Compound  Symmetry  Case  Functional  Mean density of states in a window of roughly ±0.2 eV centred on EF [states/eV per atom]
monoclinic Zr2Ta3Ge4(010) surface  P21/c  3.5 Å slab  r²SCAN+SOC  0.870